First-principles data

## oxygen vacancy near the a-Al<sub>2</sub>O<sub>3</sub>/a-SiO<sub>2</sub> interface, 4.1 Å from interface 2 in a-Al<sub>2</sub>O<sub>3</sub>, coordinated by 3 Al
TASK results
remark: one site in one model; includes a wider rearrangement of the stack; not converged with the cell's size; an unsure charge correction; a lower structure may be missing; the same calculation in HSE06 missed its lab check
transition level above valence band of amorphous Al2O3 (+2/0): 3.82 eV

## InGaZnO<sub>4</sub> in a low-density amorphous state at 5.24 g/cm³, O atom (bonded to 1 In, 1 Ga and 1 Zn; 3.97 Å from the defect) at an O vacancy (charge +2; the missing O was bonded to 1 In, 1 Ga and 1 Zn; nearest metals In at 2.2 Å, Zn at 2.7 Å, Ga at 2.8 Å, Zn at 3.0 Å and Zn at 3.2 Å)
r²SCAN results
remark: such values missed their lab check; a learned potential made the glass
quadrupole coupling C_Q of ¹⁷O: 3.87 MHz
field-gradient asymmetry η: 0.70

## the gas-phase oxygen transfer MoI4 + N2O → MoOI4 + N2
transition-state theory with Eckart tunneling on ωB97M-V//ωB97X-D3(BJ) results
remark: this method missed its lab check on rates; spin-contaminated; needs a change of spin, so may be far slower; a path in another spin may be far faster
log10 of the rate constant in cm³ molecule⁻¹ s⁻¹ (100 °C, singlet path, high-pressure limit): -33.9
log10 of the rate constant in cm³ molecule⁻¹ s⁻¹ (200 °C, singlet path, high-pressure limit): -29.8
log10 of the rate constant in cm³ molecule⁻¹ s⁻¹ (300 °C, singlet path, high-pressure limit): -26.9
log10 of the rate constant in cm³ molecule⁻¹ s⁻¹ (400 °C, singlet path, high-pressure limit): -24.7

## wurtzite AlN [P63mc], Au on Al's site, charge -2, no free-carrier scattering, 1e20 defects/cm³, 300 K, relaxation-time approximation
PBEsol (partly with r2SCAN force constants) + T-matrix and Boltzmann transport results
remark: the same calculation in r2SCAN missed its lab check on dopants that give free carriers; the defect's scattering is probably a little low; may not be converged in the phonon mesh; from a small supercell, whose images affect the defect strongly; rough, as an atom is too loosely held to be harmonic
phonon frequency (below which 50% of the heat is carried): 4.9 THz
phonon mean free path (below which 50% of the heat is carried): 94 nm

## zinc-blende GaAs, Na on the Ga site (Na<sub>Ga</sub>), charge state -2
PBEsol results
remark: its small supercell probably lowers the symmetry
distance from Na to As (the 4 nearest As): 2.59 Å

## gas-phase dissociative electron attachment e⁻ + Sb(vinyl)Cl2 → Sb(vinyl)Cl⁻ + Cl
ωB97M-V//ωB97X-D3(BJ) results
remark: not checked against measurements
thermochemical threshold energy at 0 K: 1.75 eV

## the gas-phase dissociation Si(NH2)2 → Si(NH2) + NH2
ωB97M-V//ωB97X-D3(BJ) results
remark: not checked against measurements
bond dissociation energy at 0 K: 4.34 eV

## fluorine-passivated Si(100)-2×1 surface with one fluorine atom on each dimer atom, etch step (*Si)CF3 + HF(g) → *SiF + CHF3(g) (HF breaking the last C-Si back bond; once the site has reacted with 2 F2; C in place of the reacting Si atom), computational cell spanning 1.18 nm² in the surface plane
HSE06-D3(BJ)//r2SCAN+rVV10 with a ωB97M-V cluster correction results
remark: not checked against measurements; may include the relief of strain in an etched pit
reaction energy (from the separated reactants to the separated products): -1.54 eV
reaction energy (from the separated reactants to the adsorbed products, before desorption): -1.77 eV
desorption energy of the gaseous product: 0.23 eV

## amorphous oxide with a metal composition of In:Ga:Zn = 2:1:2, In atom (bonded to 6 O at 2.14 to 2.27 Å), melt-quench model no. 4, without defects
HSE06 on r2SCAN geometries results
remark: such values missed their lab check, which had only other elements; a learned potential made the glass
quadrupole coupling C_Q of ¹¹⁵In: 120 MHz

## gaseous [In(tBu)3]2
PBE0-D3(BJ) results
shortest In-C distance (centre to ligand): 2.219 Å
longest In-C distance (centre to ligand): 2.229 Å
intrinsic atomic orbital charge on the central In: 0.78 e
Bader charge on the central In: 1.17 e
distance between the two central atoms: 5.195 Å

## the reaction CCHO* → HCO* + C* on Ru(0001)
harmonic transition-state theory on r2SCAN+rVV10//rev-vdW-DF2 results
remark: the same calculation in rev-vdW-DF2 missed its lab check on barriers
log10 of the forward rate constant in s⁻¹ (200 °C): 7.6
log10 of the forward rate constant in s⁻¹ (300 °C): 8.5
log10 of the forward rate constant in s⁻¹ (400 °C): 9.2
log10 of the backward rate constant in s⁻¹ (300 °C, per site at unit coverages): 6.5

## gas-phase formation of WO(HCOO)Cl<sub>3</sub> and HCl from WOCl<sub>4</sub> and HCOOH by protonolysis
r2SCAN-D4//ωB97X-D3(BJ) results
remark: the same calculation in ωB97M-V missed its lab check on transition metals' reaction enthalpies
reaction enthalpy at 298 K: -5.0 kJ/mol

## stack of SiO2 on relaxed Si0.5Ge0.5(001), interface no. 2
r²SCAN results
remark: one small model of the interface; the alloy is an ordered stand-in; the same calculation in HSE06 missed its lab check
valence band offset (VBM of Si0.5Ge0.5 less that of amorphous SiO2): 3.64 eV
conduction band offset (CBM of amorphous SiO2 less that of Si0.5Ge0.5): 2.13 eV

## trigonal LiNbO<sub>3</sub>, As at an interstitial site (As<sub>i</sub>), at the chemical-potential limit giving the lowest formation energy, Δμ(As) = 0 eV (elemental reference)
r2SCAN with HSE06 band edges results
remark: a lower state may be missing; the guest may have taken a host atom's site; not checked against measurements
formation energy with Fermi level at valence band top (charge +3): -6.99 eV

## atomic C adlayer on Ir(211), 1.09 nm² of surface per periodic cell
rev-vdW-DF2 results
work function (0.9 per nm²): 5.62 eV
mean Bader charge per adsorbate (0.9 per nm²): -0.49 e
work function (3.7 per nm²): 5.75 eV
mean Bader charge per adsorbate (3.7 per nm²): -0.52 e
work function (5.5 per nm²): 5.80 eV
mean Bader charge per adsorbate (5.5 per nm²): -0.52 e

## MoSe<sub>2</sub>/WSe<sub>2</sub>/MoSe<sub>2</sub> sandwich structure in the AbA/BcB/CbC configuration (bottom/middle/top), site letters run upward, cations lowercase and anions uppercase, layers constrained to equal in-plane lattice constants
LDA results
remark: not checked against measurements
lattice constant: 3.247 Å
electrostatic potential step (vacuum above minus below): -66.8 mV
out-of-plane 2D polarization (positive upward): -0.591 pC/m

## Wulff-shaped particle of θ (C2/m) Al2O3, with water at a chemical potential of -1.5 eV from a free molecule's energy at 0 K, from bulk and surface energies alone
r2SCAN on r2SCAN+rVV10 geometries results
remark: the same calculation in r2SCAN+rVV10 missed its lab check
equivalent sphere diameter below which it is more stable than the α (corundum, R-3c) phase (at that phase's density): 4.0 nm

## am-HfO<sub>2</sub> with a surface OH concentration of 6.7 per nm², F atom (bonded to Si; accepting an H bond from O; one of 2 alike) of intact adsorbed SiF4, 0.84 nm⁻² coverage
r2SCAN+rVV10 results
remark: one small patch, and a learned potential made the glass
bond length F-Si: 1.66 Å
hydrogen-bond length from H to its acceptor (accepted from O): 1.87 Å
height above the adsorbate-free surface's top heavy atom: 0.1 Å

## amorphous SiO<sub>2</sub> film surface with an areal OH density of 4.1/nm², reaction [C2H3O2]* + Hf(MeCp)2Me(OMe) → Me* + [C2H3O2]Hf(MeCp)2(OMe) (Hf(MeCp)2Me(OMe) = methoxo(methyl)bis(methylcyclopentadienyl)hafnium) at a full inhibitor layer of acetic acid (bound by AcOH + OH* → C2H3O2* + H2O; 3.4 per nm²), less one molecule per cell,, cell footprint 1.45 nm²
optB88-vdW//r2SCAN+rVV10 results
remark: not checked against measurements; one patch of a glass that a learned potential made; the slab has a lower form
reaction energy (from the separated reactants to the adsorbed products): -1.79 eV

## a-InGaO (In:Ga = 1:5), O atom (bonded to 1 In and 2 Ga; 3.26 Å from the defect) at an O vacancy (charge 0; the missing O was bonded to 1 In and 2 Ga; nearest metals In at 1.5 Å, Ga at 1.8 Å, Ga at 2.5 Å, Ga at 3.4 Å and Ga at 3.7 Å)
HSE06 on r2SCAN geometries results
remark: such values missed their lab check; a learned potential made the glass
quadrupole coupling C_Q of ¹⁷O: 5.48 MHz

## LuRu [Pm-3m], r2SCAN structure
r2SCAN + Boltzmann transport with a constant mean free path results
remark: this method missed its lab check
apparent carrier density from the size of the mean Hall coefficient at 295 K: 5.78 ×10²² cm⁻³
Hall mobility at 295 K per nm of mean free path: 1.54 cm²/(V s)

## reaction [Zr(OH)<sub>2</sub>(H<sub>2</sub>O)<sub>6</sub>]²⁺ + HF ⇌ [ZrF(OH)(H<sub>2</sub>O)<sub>6</sub>]²⁺ + H<sub>2</sub>O in aqueous solution
DLPNO-CCSD(T)/CBS//B3LYP-D4 plus ωB97M-V/SMD solvation with no outer waters results
remark: not checked against measurements, and ωB97M-V/SMD's mean absolute error on binding constants is 8.1 log units
log10 of the equilibrium constant at 25 °C: 10.0

## adsorbate-free Mo(110), surface Mo atom (bonded to 10 Mo, and to C of the adsorbate; level with the adsorbate-free surface's top heavy atom; one of 2 alike) beside the adsorbed product of the step InMe3 → InMe2* + Me*, 0.89 nm⁻² coverage
r2SCAN ΔSCF on r2SCAN+rVV10 geometries results
remark: its lab check passed, but had no case like this; the product may have lower forms
core-level Mo 3d5/2 binding energy (from the Fermi level, calibrated to one measured line): 227.73 eV
core-level Mo 3d5/2 binding-energy shift (relative to the substrate's own line): -0.16 eV
initial-state part of the Mo 3d5/2 shift (relative to the substrate's own line): -0.10 eV
final-state (screening) part of the Mo 3d5/2 shift (relative to the substrate's own line): -0.06 eV

## Lu<sub>5</sub>Pb<sub>3</sub> [P6<sub>3</sub>/mcm, No. 193], r2SCAN-relaxed structure
LAK results
product ρλ of resistivity and mean free path (constant mean free path, along a): 48.7 ×10⁻¹⁶ Ω m²
product ρλ of resistivity and mean free path (constant mean free path, along c): 31.0 ×10⁻¹⁶ Ω m²
product ρλ of resistivity and mean free path (constant mean free path, from the conductivity's mean over directions): 40.9 ×10⁻¹⁶ Ω m²